Computed values

* Na3Tl3PuBr8 (space group R-3m): r²SCAN+U formation energy -1.48 eV/atom
* Sc6Zn2CN (space group Fm-3m): DFT-r2SCAN formation energy -0.81 eV/atom
* Nb2VMo2 (space group R-3m): DFT-r2SCAN formation energy -0.07 eV/atom
* EuMnPO (space group Pmc21): DFT-r2SCAN formation energy -1.69 eV/atom
* Y2SnS (space group R3m): DFT-r2SCAN formation energy -1.45 eV/atom
* CsHg2S2Br (space group Pmmn): r²SCAN+rVV10 formation energy -0.77 eV/atom
* C14H12Br4 (space group P-1): r²SCAN+rVV10 formation energy -0.05 eV/atom
* Sc8PdZn2 (space group C2/m): DFT-r2SCAN formation energy -0.28 eV/atom
* Ca5Co2Sc2O12 (space group C2): r²SCAN+U formation energy -2.77 eV/atom
* ZrPt2In7 (space group I4/mmm): DFT-r2SCAN formation energy -0.48 eV/atom
* Ca3Y3AgTe8 (space group R-3m): r²SCAN+rVV10 formation energy -1.52 eV/atom
* SrCu6Sn2 (space group P4/mmm): DFT-r2SCAN formation energy -0.11 eV/atom